{"formula": "FeTeSe", "sg": "Pmn2_1", "xc": "DFT (PBE)", "remark": "doubtful: the gap is so narrow that the bands may be inverted", "directional harmonic mean hole mass ⟨1/m_h*⟩⁻¹ [m_e]": 0.517}
{"formula": "WMo3S3Se5", "sg": "P3m1", "case": "+4.5% shear strain between [0001] and [1-100]", "xc": "PBE+D3(BJ)", "remark": "doubtful: the gap is so narrow that the bands may be inverted", "directional harmonic mean hole mass ⟨1/m_h*⟩⁻¹ [m_e]": 1.129}
{"formula": "Sc2LuAlO6", "sg": "P-6m2", "xc": "LAK", "remark": "doubtful", "directional harmonic mean hole mass ⟨1/m_h*⟩⁻¹ [m_e]": 1.216}
{"formula": "TiGeO4", "sg": "Pmmm", "case": "uniaxial [100] strain of +2%", "xc": "DFT (PBE)", "directional harmonic mean hole mass ⟨1/m_h*⟩⁻¹ [m_e]": 1.699, "strain energy [meV/atom]": 4.613, "uniaxial stress (tension positive) [GPa]": 7.115}
{"formula": "Ba2TiSnO6", "sg": "P4/mmm", "xc": "PBEsol+U", "remark": "doubtful", "directional harmonic mean hole mass ⟨1/m_h*⟩⁻¹ [m_e]": 1.082}
{"formula": "SnGeSi2O8", "sg": "Imm2", "case": "+2% biaxial strain in the (001) plane", "xc": "DFT (PBEsol)", "directional harmonic mean hole mass ⟨1/m_h*⟩⁻¹ [m_e]": 1.404, "strain energy [meV/atom]": 7.685, "average in-plane stress (tensile positive) [GPa]": 6.710}
{"formula": "HgMg3S2Se2", "sg": "Cmm2", "xc": "RPBE", "remark": "doubtful", "directional harmonic mean hole mass ⟨1/m_h*⟩⁻¹ [m_e]": 0.454}
{"formula": "WMoS3Te", "sg": "P3m1", "case": "biaxial ε_∥ = -3%, (0001) plane", "xc": "DFT (LDA)", "directional harmonic mean hole mass ⟨1/m_h*⟩⁻¹ [m_e]": 1.068}
{"formula": "Bi3AlO6", "sg": "R3", "xc": "DFT (PBE)", "remark": "doubtful", "directional harmonic mean hole mass ⟨1/m_h*⟩⁻¹ [m_e]": 1.796}
{"formula": "Rb3K3Ag2O2", "sg": "P4mm", "xc": "DFT (r2SCAN)", "directional harmonic mean hole mass ⟨1/m_h*⟩⁻¹ [m_e]": 1.283}
{"formula": "Ba3SrTa2O9", "sg": "P6_3/mmc", "case": "biaxial ε_∥ = -1.6%, (10-10) plane", "xc": "DFT (PBEsol)", "directional harmonic mean hole mass ⟨1/m_h*⟩⁻¹ [m_e]": 2.501, "strain energy [meV/atom]": 4.548, "average in-plane stress (tensile positive) [GPa]": -2.615}
{"formula": "ordered GeS0.25Se0.75", "sg": "Pm", "xc": "GLLB-SC", "remark": "doubtful", "directional harmonic mean hole mass ⟨1/m_h*⟩⁻¹ [m_e]": 0.606}
{"formula": "GaBP2", "sg": "P3m1", "xc": "PBE+D3(BJ)", "remark": "doubtful: the gap is so narrow that the bands may be inverted", "directional harmonic mean hole mass ⟨1/m_h*⟩⁻¹ [m_e]": 0.327}
{"formula": "MgAl2SnO6", "sg": "R32", "xc": "DFT (PBEsol)", "directional harmonic mean hole mass ⟨1/m_h*⟩⁻¹ [m_e]": 0.647}
{"formula": "Mn2AsCl", "sg": "P-6m2", "xc": "PBE+rVV10L", "directional harmonic mean hole mass ⟨1/m_h*⟩⁻¹ [m_e]": 0.835, "highest spin moment of any atom [Bohr magnetons]": 3.911}
{"formula": "Cd2MnSeTe2", "sg": "Imm2", "case": "biaxial ε_∥ = -2%, (001) plane", "xc": "DFT (PBEsol)", "remark": "doubtful: the gap is so narrow that the bands may be inverted", "directional harmonic mean hole mass ⟨1/m_h*⟩⁻¹ [m_e]": 0.103}